r²SCAN+rVV10 predicts that isolated Ru atom on a suspended pristine 1T-TiS$_{2}$ monolayer (at the site where it adsorbs) (remark: this method missed its lab check) has a distance from the sheet's mid-plane of 2.04 Å.

r²SCAN+rVV10 predicts that a single Sn atom on free-standing graphene with a V4 pore formed by removing a C atom together with its three nearest neighbours, 6 rim atoms each capped by one H (at the saddle point for penetration through the sheet) has a distance from the sheet's mid-plane of 0.19 Å, a Bader charge of Sn of 0.97 e, a Hirshfeld moment of Sn of 0.00 μB, a net spin moment of 0 μB, a shortest Sn-C distance of 2.21 Å and a deformation energy of the sheet of 3.06 eV.